Simulation summary

Q: What does rVV10 give for NbO$_{2}$ (Pa$\bar{3}$, No. 205)?
A: The density of states within about 0.4 eV of the Fermi energy is 0.906 states/eV per atom.

Q: What does optB86b-vdW give for LaNiSi$_{2}$ (R$\bar{3}$m, No. 166) (at the lattice parameters of SrNiSi$_{2}$)?
A: The density of states within about 0.2 eV of the Fermi energy is 0.411 states/eV per atom and the average v$_{F}$ is 5.411 10⁵ m/s.

Q: What does PBEsol give for Ca$_{2}$MgCrO$_{6}$ (I4/m, No. 87)?
A: The wavenumber of the lowest-lying optical phonon at the Brillouin zone centre (negative if imaginary) is -83.95 cm^-1.

Q: What does PBEsol give for Pt$_{8}$NiPd (P4/m, No. 83) (under biaxial strain of +1.6% in the (001) plane)?
A: The wavenumber of the lowest-lying optical phonon at the Brillouin zone centre (negative if imaginary) is 75.84 cm^-1.

Task: estimate the SevenNet-l3i5 (machine-learned potential) result for Lu$_{4}$HfZrN$_{6}$ (C2/m, No. 12).
Answer: E$_{form}$ -1.87 eV atom⁻¹

Task: estimate the PET-MAD-S 1.6+D3(BJ) (machine-learned potential) result for LiHfPdAl (F$\bar{4}$3m, No. 216).
Answer: bulk modulus 125 GPa

Task: estimate the LDA result for Al$_3$GaInSb$_5$ (Imm2).
Answer: average volume per atom 29.3 Å³/atom

Task: estimate the PBEsol result for Pt$_{3}$Pb (Pm$\bar{3}$m, No. 221) (at the lattice parameters of Pt$_{3}$Al).
Answer: wavenumber of the lowest-lying optical phonon at the Brillouin zone centre (negative if imaginary) 128.8 cm^-1